Task: estimate the r2SCAN+rVV10 result for tetragonal P42/nmc Hf₀.₅Zr₀.₅O₂ with Mg and W substituting 3.12% and 3.12% of the cations, respectively (stress-free, one quasi-random Hf15Zr15MgWO64 cell).
Answer: average bond length lav of Mg 2.136 Å and average bond length lav of Zr 2.148 Å